{"compound": "reduced-density amorphous InGaZnO₄ (ρ = 5.24 g cm⁻³)", "system": "O atom (bonded to 2 In, 1 Ga and 1 Zn at 2.03 to 2.29 Å), defect-free, quenched sample 5", "method": "r2SCAN with semicore states", "remark": "such values missed their lab check; a learned potential made the glass", "quadrupole coupling C_Q of ¹⁷O [MHz]": -1.85}